B2GP-PLYP-D3(BJ)//ωB97X-D3(BJ) run on gaseous RuOI2, name: diiodooxoruthenium (remark: not checked against measurements; a ground state's spin is unsure; spin-contaminated) finished: vertical ionization energy = 8.57 eV
B2GP-PLYP-D3(BJ)//ωB97X-D3(BJ) run on gaseous BiCl, name: bismuth monochloride (remark: not checked against measurements) finished: vertical ionization energy = 8.16 eV, adiabatic ionization energy = 8.15 eV, vertical electron affinity = 1.41 eV, adiabatic electron affinity = 1.63 eV, anion vertical detachment energy = 1.63 eV
B2GP-PLYP-D3(BJ)//ωB97X-D3(BJ) run on O atom loss from gaseous OCH3 to form CH3, parent molecule: methoxy radical (remark: not checked against measurements) finished: bond dissociation energy at 0 K = 3.74 eV
rev-vdW-DF2//r2SCAN+rVV10 run on bare C54-TiSi2(001), reaction Hf(NMe2)4 → C8H23HfN4* + H* (by C-H scission; Hf(NMe2)4 = tetrakis(dimethylamido)hafnium), 1.57 nm² cell (remark: not checked against measurements; the slab has a lower form) finished: reaction energy (from the separated reactants to the adsorbed products) = -2.43 eV
r2SCAN run on manganese at a Σ = 19 (331)[1-10] symmetrical tilt boundary in an fcc copper bicrystal, on the most open Cu site of the GB, 1 solute/1.11 nm² (remark: this method missed its lab check) finished: segregation energy from a substitutional site in bulk Cu (negative if bound) = -0.10 eV
transition-state theory on r2SCAN+rVV10 run on amorphous SiO2 with 4.1 OH per nm², Mo(CO)6 adsorbed on a full inhibitor layer of butyltrihydroxysilane (bound by Si(nBu)(OH)3 + H* → SiC4H11O2* + H2O; 2.8 per nm²), less one molecule per cell,, 1.45 nm² cell, gas at 10 Pa (remark: not checked against measurements; one patch of a glass that a learned potential made; the slab has a lower form; with estimated vibrations) finished: log10 of the equilibrium fractional coverage by the intact molecule, ignoring reactions (250 °C) = -5.7
HSE06 on r2SCAN geometries run on amorphous InGaZnO4, In atom (bonded to 5 O; 3.20 Å from the defect) at interstitial H (charge -1; as H on metal; nearest metals Zn at 1.6 Å, Zn at 1.7 Å, In at 3.2 Å, In at 3.2 Å and Ga at 3.3 Å) (remark: such values missed their lab check, which had only other elements; a learned potential made the glass; usually not the lowest form at this charge) finished: quadrupole coupling C_Q of ¹¹⁵In = -151 MHz
r2SCAN ΔSCF on r2SCAN+rVV10 geometries run on bare (111)-oriented aluminum surface, Mo atom (in ClMoO2; bonded to 2 O and Cl, and to Al of the surface) of the adsorbed product of the step MoO2Cl2 → MoO2Cl* + Cl*, at a coverage of 0.91/nm² (remark: its lab check passed, but had no case like this; not fully relaxed in its magnetic state; its calibration, in a metal, may not carry over; the product may have lower forms; less sure for a transition metal in a compound) finished: core-level Mo 3d5/2 binding energy (from the Fermi level, calibrated to one measured line) = 228.84 eV
r2SCAN-D4//ωB97X-D3(BJ) run on F⁻ formation from gaseous ClF4 by electron-induced ion-pair dissociation, leaving ClF3⁺ (remark: not checked against measurements) finished: thermochemical threshold energy at 0 K = 9.95 eV
r2SCAN run on interstitial Na in amorphous SrTiO3, charge state q = +1, lowest-energy site per supercell, averaged over supercells (remark: a learned potential made the glass) finished: Bader charge of Na = 0.88 e, net spin moment = 0 μB
HSE06 ΔSCF on r2SCAN+rVV10 geometries run on Si(100)-(2×1), with one F on each dimer atom, O atom (in CO; bonded to C) of reacted CO (inserted into a surface Si-Si bond), coverage 0.85 per nm² (remark: other products may be lower; less sure, as electrons probably drifted into a level that the hole pulls down) finished: core-level O 1s binding energy (from the vacuum level of the adsorbate-free surface, calibrated to one measured line) = 537.08 eV
LAK on r2SCAN geometries run on In-Ga-Zn oxide (amorphous, 1:4:1 metal atomic ratio), O atom (bonded to 2 In and 1 Ga; 2.66 Å from the defect) at an O vacancy (charge 0; the missing O was bonded to 1 In and 2 Ga; nearest metals Ga at 1.3 Å, Ga at 1.6 Å, In at 2.2 Å, In at 3.4 Å and Ga at 3.4 Å) (remark: such values missed their lab check; a learned potential made the glass) finished: quadrupole coupling C_Q of ¹⁷O = 4.72 MHz
HSE06 on r2SCAN+rVV10 geometries run on a vacancy of O at the 180° domain wall on (100) in polar orthorhombic (Pca21) HfO2, with the tetragonal pattern reversed and the polar layers in register, charge 0, defect at (0.25, 0.75, 0.25) of the non-polar parent's cell, 3-fold O site, one defect per 51 Å² of wall, wall moving with oxygen crossing the cation plane (remark: not checked against measurements; the wall slides freely from some places) finished: highest overall climb for the wall to pass the defect (easier direction) = 0.436 eV, highest overall climb for the wall to pass the defect (harder direction) = 0.459 eV
scalar-relativistic CCSD(T) run on isolated system of one neutral cesium atom and one neutral rhenium atom, lowest potential curve found, separated-atom asymptote set to zero (remark: not checked against measurements) finished: interaction energy (0.5 Å apart) = 4339.6 eV, interaction energy (0.6 Å apart) = 2409.8 eV, interaction energy (0.7 Å apart) = 1394.7 eV, interaction energy (0.8 Å apart) = 831.3 eV, interaction energy (0.9 Å apart) = 518.0 eV, interaction energy (1 Å apart) = 331.5 eV
a collision-limit estimate on ωB97M-V//PBE0-D3(BJ) with Lindemann falloff run on gas-phase reaction AlH(CH3)F → AlHF + CH3 (remark: not checked against measurements) finished: log10 of an upper bound on the rate constant in s⁻¹ (300 °C, in 100 Pa of N2) = -15.5
PBEsol + Boltzmann transport with a constant relaxation time run on skutterudite NiP3, r2SCAN-relaxed structure (remark: the same calculation in r2SCAN missed its lab check on Hall coefficients for a constant mean free path) finished: ordinary weak-field Hall coefficient at 295 K (negative if electron-like) = 0.801 ×10⁻¹⁰ m³/C
B2GP-PLYP-D3(BJ)//ωB97X-D3(BJ) run on dissociation of an isolated NH2F molecule into NHF and H⁻ upon capture of a free electron (remark: not checked against measurements) finished: thermochemical threshold energy at 0 K = 3.22 eV
transition-state theory on ωB97M-V//r2SCAN+rVV10 run on amorphous Si2N2O (1.7 NH2/nm², 3.4 OH/nm², 3.4 NH/nm²), SiH4 adsorbed, A = 1.18 nm² per cell (remark: not checked against measurements; one patch of a glass that a learned potential made; the slab has a lower form) finished: Arrhenius activation energy of molecular desorption (250 °C) = 0.23 eV, log10 of the rate constant of molecular desorption in s⁻¹ (150 °C) = 11.6, log10 of the rate constant of molecular desorption in s⁻¹ (250 °C) = 12.2, log10 of the rate constant of molecular desorption in s⁻¹ (350 °C) = 12.5, log10 of the rate constant of molecular desorption in s⁻¹ (450 °C) = 12.7
r2SCAN run on amorphous ternary oxide containing indium and zinc in a mole ratio of 5 to 1, In atom (bonded to 5 O; 2.44 Å from the defect) at interstitial H (charge +1; as a hydroxyl; nearest metals In at 2.4 Å, In at 2.5 Å, In at 2.6 Å, In at 2.8 Å and In at 3.3 Å) (remark: not checked against measurements; a learned potential made the glass; without the cell's charged background, about 0.2 eV higher per unit of positive charge; with the core hole its sign may differ) finished: initial-state In 1s binding-energy shift (relative to its element's mean in the defect-free film) = 0.26 eV, initial-state In 1s binding-energy shift (relative to the same atom without the defect) = 0.20 eV
r2SCAN-D4//ωB97X-D3(BJ) run on gaseous SiCl3(OiPr), name: trichloro(isopropoxy)silane (remark: not checked against measurements) finished: vertical ionization energy = 10.21 eV, adiabatic ionization energy = 9.76 eV, adiabatic electron affinity = 0.51 eV, anion vertical detachment energy = 2.61 eV
r2SCAN+rVV10 run on Zr adatom on free-standing graphene with a F-passivated six-atom pore (one ring missing), one F on each of the 6 rim atoms (remark: this method missed its lab check) finished: energy relative to the free atom (at the transition state for passing through) = -1.81 eV, energy relative to bulk Zr (at the transition state for passing through) = 4.15 eV, energy relative to an adatom on the pristine sheet (at the transition state for passing through) = 0.06 eV
ωB97M-V/SMD//B3LYP-D4 run on wet-etch step in which aqueous H3O⁺ cleaves the Si-Si bond of the Si cluster model Si(SiH3)F2-SiH3 by acid hydrolysis, 3 extra explicit H2O, [etchant] = 1 M, direct route, no adduct (remark: this method missed its lab check; the change with temperature is unreliable; probably too high, as the hydronium must stay beside the bond) finished: Gibbs energy barrier at 80 °C (largest rise from the reactants or any minimum reached first) = 160.7 kJ/mol, log10 of the Eyring rate per bond in s⁻¹ (80 °C, 1 mol/L of etchant) = -10.9, Gibbs energy barrier at 160 °C (largest rise from the reactants or any minimum reached first) = 175.8 kJ/mol, log10 of the Eyring rate per bond in s⁻¹ (160 °C, 1 mol/L of etchant) = -8.2
r2SCAN with HSE06 band edges + a polaron self-interaction correction run on alpha-Si3N4 (P31c), Ba on Si's site, on the 6c site with 4 N neighbours at a mean 1.74 Å, in the growth that favours it most, with chemical potentials relative to the elements of -2.52 eV for Ba and -1.6 eV for Si (remark: not converged with the cell's size; not checked against measurements) finished: formation energy with Fermi level at valence band top (charge -1) = 9.34 eV, formation energy with Fermi level in mid gap = 6.27 eV
ωB97M-V/SMD//B3LYP-D4 with 12 explicit outer waters run on [Ta(C4H4O5)(OH)3(H2O)] species in an aqueous medium, octahedral, singlet, ligand bound by 1 alcohol O and 1 carboxyl O, protonated at carboxyl O; ligand, in any protonation state: L-malate finished: total intrinsic atomic orbital charge on the outer waters = 0.18 e